Computed values

Hf₀.₅Zr₀.₅O₂ + 6.25 at.% Ca (cation basis), orthorhombic Pbca, antipolar, with 3.12% of O sites empty to balance the dopant charge (0% biaxial strain relative to the polar phase's (001) plane, lowest-energy orientation for this phase, one Hf₁₅Zr₁₅Ca₂O₆₂ SQS cell) was studied in r2SCAN+rVV10, where its crystal volume per cation-sublattice site equals 33.77 Å^3 and its in-plane film stress, averaged over the two in-plane directions (tensile > 0) equals 1.4 GPa. Within r2SCAN+rVV10, Mg/Sn co-substituted wurtzite GaN with cation-site fractions of 4.17% Mg and 4.17% Sn (zero external stress, single Ga₄₄Mg₂Sn₂N₄₈ SQS cell, concerted ferroelectric switching via layered hexagonal geometry) is found to have a volume per cation at the transition state of 22.50 Å^3, a c/a at the transition state of 1.413 and a theoretical bandgap energy (at the transition state) of 1.68 eV. Within r2SCAN+rVV10, wurtzite GaN with Li on 2.08% of the cation sites and Ti on 4.17% of the cation sites (stress-free, one quasi-random Ga45Ti2LiN48 cell, uniform polarization reversal through the layered hexagonal structure) is found to have a volume per cation at the transition state of 22.18 Å^3, a c/a at the transition state of 1.415 and a theoretical bandgap energy (at the transition state) of 1.94 eV. antipolar orthorhombic (Pbca) ZrO2 with N on 3.12% of the anion sites and compensating vacancies on 1.56% of the O sites (clamped to the polar phase's (001) plane at -2% biaxial strain, in its own lowest orientation, Zr32O61N2 cell) was studied in r2SCAN+rVV10, where its crystal volume per cation-sublattice site equals 33.76 Å^3 and its in-plane film stress, averaged over the two in-plane directions (tensile > 0) equals -0.5 GPa. zinc blende AlN with C on 2.08% of the anion sites and O on 2.08% of the anion sites (unstrained Al₄₈CN₄₆O supercell) was studied in r2SCAN+rVV10, where its crystal volume per cation-sublattice site equals 20.86 Å^3. zinc and silicon co-doped zinc blende Al₀.₆₇Sc₀.₃₃N, 8.33 at.% Zn and 8.33 at.% Si on the cation sublattice (no applied stress, one SQS realization with cell contents Al₂₄Sc₁₆Si₄Zn₄N₄₈) was studied in r2SCAN+rVV10, where its crystal volume per cation-sublattice site equals 23.21 Å^3. Within r2SCAN+rVV10, polar orthorhombic (Pca21) Hf0.5Zr0.5O2 with Ba on 3.12% of the cation sites and compensating vacancies on 1.56% of the O sites ((001) film at -1% biaxial strain, one quasi-random Zr16Hf15BaO63 cell, lowest unconstrained path found for polarization reversal in 32 formula units) is found to have a volume per cation at the transition state of 33.42 Å^3 and a theoretical bandgap energy (at the transition state) of 4.37 eV. Within r2SCAN+rVV10, Mg/Zr co-substituted wurtzite AlN with cation-site fractions of 16.7% Mg and 16.7% Zr ((0001) film, equibiaxial strain +1%, one SQS realization (Al₃₂Mg₈Zr₈N₄₈), lowest unconstrained path found for polarization switching in 48 f.u.) is found to have a volume per cation at the transition state of 23.24 Å^3, a c/a at the transition state of 1.527 and a theoretical bandgap energy (at the transition state) of 2.16 eV.